Computed values

We ran rev-vdW-DF2 on HCHO on Cp-precovered Ir(111) (1.9 Cp/nm²) (slab cell with a surface area of 1.61 nm²) (remark: the layer has a lower arrangement that the search missed) and found that its minimum adsorbate–surface C–Ir distance is 2.09 Å, its minimum adsorbate–surface O–Ir distance is 2.20 Å, its intramolecular C–H bond length of the adsorbed species is 1.10 Å and its intramolecular C–O bond length of the adsorbed species is 1.42 Å.